Simulation summary

Calculations on an O atom (bonded to 2 In, 1 Ga and 1 Zn; 3.13 Å from the defect) at an O vacancy (charge +2; the missing O was bonded to 2 In and 1 Zn; nearest metals In at 2.2 Å, Zn at 2.3 Å, In at 2.4 Å, Ga at 3.2 Å and In at 3.5 Å) in amorphous InGaZnO4 of low density (4.75 g/cm³) with DFT (r2SCAN) (remark: such values missed their lab check; a learned potential made the glass; includes a lasting rearrangement of the glass) yield a quadrupole coupling C_Q of ¹⁷O of 3.28 MHz and a field-gradient asymmetry η of 0.36. Calculations on the reaction O-H* + RuO4 → O-RuO3(OH)* at a full inhibitor layer of methanesulfonic acid (bound by MeSO3H + OH* → CH3SO3* + H2O; 3.4 per nm²) on a-SiO2 with a surface OH coverage of 4.1 per nm² (1.45 nm² periodic slab, gas held at 10 Pa) with transition-state theory on HSE06-D3(BJ)//r2SCAN+rVV10 (remark: not checked against measurements; one patch of a glass that a learned potential made; the slab has a lower form; with estimated vibrations) yield a log10 of the rate constant of the reaction from the adsorbed state in s⁻¹ (250 °C) of -9.3. With r2SCAN+rVV10, we obtain for epitaxial Ta strained to the in-plane lattice of Zr(0001) (remark: this method missed its lab check on wetting; the slab's magnetism may be an artefact) an energy per atom to add monolayer 1 from the unstrained bulk metal (negative if it wets) of 1.16 eV, an energy per atom to add monolayer 2 from the unstrained bulk metal of 0.15 eV, an energy per atom to add monolayer 3 from the unstrained bulk metal of 0.38 eV, a change in surface energy from the first monolayer, against the bulk metal of 2.05 J/m², a binding energy per atom of the first monolayer against free atoms (positive if bound) of 7.14 eV and an energy per atom to bury the first monolayer under the substrate's top layer of -0.57 eV. Calculations on (Zn, Nb)-codoped w-GaN with Zn on 8.33% and Nb on 4.17% of cation sites (0 GPa, Ga42Zn4Nb2N48 quasirandom supercell, single configuration, one polar domain) with DFT (r2SCAN) (remark: not checked against measurements) yield a piezoelectric constant e33 of 0.80 C/m², a piezoelectric constant e31 of -0.39 C/m², a piezoelectric constant e15 of -0.26 C/m² and a piezoelectric constant e31,f of a clamped film of -0.60 C/m². Calculations on the gas-phase ligand-exchange reaction WCl5 + SiH3N(CH3)2 → W(N(CH3)2)Cl4 + SiH3Cl with transition-state theory with Eckart tunneling on PW6B95-D3(BJ)//ωB97X-D3(BJ) (remark: not checked against measurements; overstated, as the saddle lies below the reactants; strong spin-orbit coupling is left out) yield a log10 of the rate constant in cm³ molecule⁻¹ s⁻¹ (100 °C, high-pressure limit) of -15.9, a log10 of the rate constant in cm³ molecule⁻¹ s⁻¹ (200 °C, high-pressure limit) of -16.0, a log10 of the rate constant in cm³ molecule⁻¹ s⁻¹ (300 °C, high-pressure limit) of -16.0 and a log10 of the rate constant in cm³ molecule⁻¹ s⁻¹ (400 °C, high-pressure limit) of -16.0. Calculations on an inhibitor layer of methanesulfonic acid (bound by MeSO3H + OH* → CH3SO3* + H2O) on a-Al2O3 with a surface OH coverage of 7.2 per nm² (A = 1.11 nm², θ = 0.9 molecules nm⁻²) with r2SCAN+rVV10 (remark: one patch of a glass that a learned potential made; the slab has a lower form) yield a fraction of the surface covered by the molecules' van der Waals spheres of 0.20, a diameter of the widest opening of 8.8 Å and a mean height of the molecules' top atoms above the surface of 2.6 Å. Calculations on a surface Al atom (bonded to 6 Ru and 4 Al, and to Cl and W of the adsorbate; level with the adsorbate-free surface's top heavy atom) beside reacted WOCl4 (split into Cl3OW (on Al and Ru) and Cl (on Al and Ru)) on bare RuAl(110) surface (at a coverage of 1.00/nm²) with RPBE ΔSCF on r2SCAN+rVV10 geometries (remark: its lab check passed, but had no case like this; other products may be lower) yield a core-level Al 2p3/2 binding-energy shift (relative to the substrate's own line) of 0.74 eV. With rev-vdW-DF2//r2SCAN+rVV10, we obtain for the reaction [C5H9O2]* + HfCp(NMe2)3 → NMe2* + [C5H9O2]Hf(C5H5)(NMe2)2* (HfCp(NMe2)3 = (cyclopentadienyl)tris(dimethylamido)hafnium) at a full inhibitor layer of pivalic acid (bound by tBuCOOH → C5H9O2* + ½ H2; 3.8 per nm²), less one molecule per cell, on clean (0001) facet of Ru (1.57 nm² of surface per supercell) (remark: not checked against measurements; from a constrained structure, not a true saddle) a transition-state energy (relative to the separated reactants) of 2.17 eV and an activation barrier (from the adsorbed state) of 2.79 eV. With LAK + Boltzmann transport with a constant relaxation time, we obtain for CaPdCd2 (Pnma) (after r2SCAN structural relaxation, unit cell with c < a < b) (remark: the same calculation in r2SCAN missed its lab check on Hall coefficients for a constant mean free path; the mean Hall coefficient's sign depends on the scattering that is assumed) an ordinary weak-field Hall coefficient at 295 K (negative if electron-like) (field along a) of -2.80 ×10⁻¹⁰ m³/C, an ordinary weak-field Hall coefficient at 295 K (negative if electron-like) (field along b) of 0.074 ×10⁻¹⁰ m³/C, an ordinary weak-field Hall coefficient at 295 K (negative if electron-like) (field along c) of 2.05 ×10⁻¹⁰ m³/C and an ordinary weak-field Hall coefficient at 295 K (negative if electron-like) (averaged over directions) of -0.225 ×10⁻¹⁰ m³/C. With PBE0-D3(BJ)//ωB97X-D3(BJ), we obtain for gas-phase dissociative attachment (e + WOCl4(AsH3) → AsH3 + WOCl4⁻) (remark: not checked against measurements) a thermochemical threshold energy at 0 K of -3.19 eV. Calculations on magnesium-doped wurtzite ZnO (33.3% of cation sites) ((0001) film, εxx = εyy = -2%, single SQS cell (Zn32Mg16O48)) with DFT-PBEsol (remark: not checked against measurements) yield an electromechanical coupling kt² of 6.4 %. Calculations on the bond scission of adsorbed SiH2Br2 that gives SiHBr2* and H* on molybdenum (110) with rev-vdW-DF2 (remark: this method missed its lab check; it probably has a faster way to split; the saddle is mainly another motion than the bond's breaking; further bonds break past the saddle) yield an activation barrier from the adsorbed reactant of 0.08 eV and an energy of the transition state relative to the gas-phase reactant of -2.64 eV. With DFT (r2SCAN), we obtain for a Zn atom (bonded to 4 O; 3.60 Å from the defect) at an O vacancy holding one H (charge +1; as H on metal; the missing O was bonded to 3 In; nearest metals In at 2.1 Å, In at 2.2 Å, In at 2.9 Å, In at 3.5 Å and Zn at 3.6 Å) in amorphous InZnO_x (In/Zn = 1/5) (remark: not checked against measurements; a learned potential made the glass; without the cell's charged background, about 0.2 eV higher per unit of positive charge; with the core hole its sign may differ) an initial-state Zn 1s binding-energy shift (relative to its element's mean in the defect-free film) of 0.27 eV and an initial-state Zn 1s binding-energy shift (relative to the same atom without the defect) of 0.16 eV. With LAK on r2SCAN geometries, we obtain for a Zn atom (bonded to 4 O at 1.89 to 2.14 Å) in amorphous oxide with a metal composition of In:Ga:Zn = 1:4:1 (undefected host, quenched structure no. 1) (remark: such values missed their lab check; a learned potential made the glass) a quadrupole coupling C_Q of ⁶⁷Zn of 19.6 MHz. Calculations on an isolated pair of neutral Na and Hf atoms (lowest electronic state found, relative to the separate atoms) with scalar-relativistic ωB97M-V (remark: not checked against measurements; lacks spin-orbit coupling, which matters here) yield an interaction energy (2.6 Å apart) of 0.239 eV and an interaction energy (2.8 Å apart) of -0.060 eV. Calculations on Rh(CF3C(O)CC(CF3)O)(CO)2(ads) on Rh(111) with r2SCAN+rVV10//rev-vdW-DF2 (remark: the same calculation in rev-vdW-DF2 missed its lab check; the slab's lower magnetic state isn't used) yield a formation energy (against Rh(s), CH4(g), H2O(g), HF(g) and H2(g)) of 12.09 eV.